## P4Se2S3 (C2/c)
HSEsol results
remark: doubtful
absorption index k at 589 nm: 0.532

## RuNiPtAl (F-43m)
LDA results
near-Fermi-level density of states (DOS, window half-width ≈ 0.2 eV): 1.446 states/eV per atom
avg. Fermi velocity vF: 1.627 10⁵ m/s

## Ti5WCo4 (P4/mmm)
PET-OMat-S (machine-learned potential) results
minimum optical phonon frequency ω_min at the Γ point (imaginary modes negative): 57.88 1/cm

## LaAuGa6 (P4/mmm), biaxial ε∥ = -3%, (001) plane
PBEsol results
average volume per atom: 19.0 Å^3/atom

## CuZnGa2 (Cmcm)
PBEsol results
average volume per atom: 15.1 Å^3/atom

## Fe2PtAlC (P4/mmm), keeping the Fe2NiAlC lattice
LDA results
total magnetic moment per atom: 0.00 μB/atom

## Mg4Be3S6Se (R3m)
SevenNet-0 (machine-learned potential) results
average volume per atom: 19.6 Å^3/atom

## Ta4Fe5Ge (P4/mmm)
r²SCAN results
total magnetic moment per atom: 0.68 μB/atom

## Ti5Co (P4/mmm)
PBEsol results
transverse acoustic velocity vT in polycrystalline form: 3.074 km/s
Debye temperature from elastic wave velocities: 413.8 K

## RuCo2Ni (Cm), at 8 GPa
PBEsol results
theoretical band-gap energy: 0.00 eV

## LaAlSiO (P6_3mc), 2.5 GPa
r²SCAN0 results
theoretical lowest direct bandgap: 2.387 eV

## Na2TlNbO4 (I-42m)
r²SCAN results
effective mass of electrons: 0.65 mₑ